Computed values

Calculations on a C atom (in C3H9O4Si; bonded to 3 H and C) of the adsorbed product of the step O-SiHMe(OEt)* + O3 → O-SiH(OEt)(OOOMe)* (earlier: SiHMe(OEt)2 binds at O-H and loses OEt as EtOH) on OH-terminated α-cristobalite SiO₂(101) bearing 4.9 single Si–OH groups per square nanometer (surface concentration Γ = 0.61 nm⁻²) with HSE06 ΔSCF on r2SCAN+rVV10 geometries (remark: not checked against measurements; the product may have lower forms) yield a core-level C 1s binding-energy shift (relative to C bonded to 3 H and C in gaseous SiHMe(OEt)2) of -0.15 eV.

With PBEsol ΔSCF on r2SCAN+rVV10 geometries, we obtain for a C atom (bonded to 3 H and N; one of 8 alike) of intact adsorbed Hf(NMe2)4 on bare β-Si3N4(0001) (coverage 0.67 per nm²) (remark: not checked against measurements; the surface is metastable, as it has a lower form; partly dissociated, with a bond stretched by over 18%) a core-level C 1s binding-energy shift (relative to C bonded to 3 H and N in gaseous Hf(NMe2)4, a mean over 8 such atoms) of 0.34 eV.

Calculations on a C atom (bonded to 3 H, and to 2 Co of the surface) of intact adsorbed AlMe2Cl on Co(0001) (clean surface) (surface concentration Γ = 1.19 nm⁻²) with r2SCAN ΔSCF on r2SCAN+rVV10 geometries (remark: not checked against measurements; partly dissociated, with a bond stretched by over 18%; at best metastable, as a reacted form is lower) yield a core-level C 1s binding-energy shift (relative to C bonded to 3 H and Al in gaseous AlMe2Cl, after adding the adsorbate-free surface's work function) of -0.92 eV, an initial-state part of the C 1s shift (relative to C bonded to 3 H and Al in gaseous AlMe2Cl, after adding the adsorbate-free surface's work function) of 2.28 eV and a final-state (screening) part of the C 1s shift (relative to C bonded to 3 H and Al in gaseous AlMe2Cl, after adding the adsorbate-free surface's work function) of -3.20 eV.

With r2SCAN ΔSCF on r2SCAN+rVV10 geometries, we obtain for a C atom (in C3H8N; bonded to 3 H and N) of the adsorbed product of the step Hf(NEtMe)4 → Hf(NEtMe)3* + NEtMe* on clean m-HfO₂(-111) (surface concentration Γ = 0.76 nm⁻²) (remark: not checked against measurements; the product may have lower forms) a core-level C 1s binding-energy shift (relative to C bonded to 3 H and N in gaseous Hf(NEtMe)4, a mean over 4 such atoms) of -0.69 eV, an initial-state part of the C 1s shift (relative to C bonded to 3 H and N in gaseous Hf(NEtMe)4, a mean over 4 such atoms) of 0.35 eV and a final-state (screening) part of the C 1s shift (relative to C bonded to 3 H and N in gaseous Hf(NEtMe)4, a mean over 4 such atoms) of -1.04 eV.

With PBEsol ΔSCF on r2SCAN+rVV10 geometries, we obtain for a C atom (bonded to 3 H and C; one of 3 alike) of intact adsorbed tBuCOOH on Ru(0001), with a quarter layer of O in hcp hollows (2×2) (coverage 0.99 per nm²) (remark: not checked against measurements; the hole is probably overscreened in this small cell; a charge-transfer final state, so the main line may lie higher) a core-level C 1s binding-energy shift (relative to C bonded to 3 H and C in gaseous tBuCOOH, a mean over 3 such atoms, after adding the adsorbate-free surface's work function) of 0.06 eV.

With r2SCAN ΔSCF on HSE06 geometries, we obtain for a C atom (bonded to 1 C at 1.56 Å and 3 Si at 1.91 to 1.94 Å; 1.7 Å from the defect's centre; 6.3 Å into the 4H-SiC from the interface at the Si face (0001) of 4H-SiC) at a Si vacancy (charge +1; spin moment 1 μB; 5.8 Å into the 4H-SiC from the interface at the Si face (0001) of 4H-SiC) in a stack of SiO₂ on the (0001) and (000-1) surfaces of 4H-SiC (remark: atoms' shifts narrowly missed their lab check; one small model of the interface; the mean of any spin-split line; atoms move off their sites) a core-level C 1s binding-energy shift (relative to the same atom without the defect) of 1.07 eV.

With RPBE ΔSCF on r2SCAN+rVV10 geometries, we obtain for a C atom (bonded to 3 C, and to Mo of the surface) of intact adsorbed (2,4-dimethylpentadienyl)(ethylcyclopentadienyl)ruthenium on Mo(110) (clean surface) (surface concentration Γ = 0.89 nm⁻²) (remark: not checked against measurements; partly dissociated, with a bond stretched by over 18%) a core-level C 1s binding-energy shift (relative to C bonded to 3 C and Ru in gaseous Ru(EtCp)(dmpd), 1.43, 1.43, 1.51 and 2.15 Å from its heavy neighbours, after adding the adsorbate-free surface's work function) of -1.55 eV.

Calculations on a C atom (bonded to H and 2 C; C-C 1.35 to 1.50 Å) of gaseous 1-methylcyclopentadiene (MeCpH) (in the isolated-molecule limit) with CCSD(T) with a fixed core hole on r2SCAN+rVV10 geometries yield a core-level C 1s binding-energy shift (relative to C bonded to 4 H in gaseous CH4) of -0.96 eV.